First-principles data

The etch step (*O)3Si(CH3) + HF(g) + H2O(g) → (*O)2SiF(CH3) + *OH + H2O(g) (HF breaking the Si-O back bond, with H2O as the proton's relay) on a-SiO2 (4.1 Si-CH3/nm²) (initial d(Si-O) = 1.61, 1.64, 1.66 Å and d(Si-C) = 1.84 Å at the reacting Si, 1.66 Å bond broken, cell area 1.45 nm²) was studied in r²SCAN+rVV10 (remark: one patch of a glass that a learned potential made; one site of one small amorphous model; charges from the smooth valence density), where its net atomic charge of the reacting Si in the TS from Bader analysis equals 3.13 e and its net atomic charge of the reacting F in the TS from Bader analysis equals -0.85 e.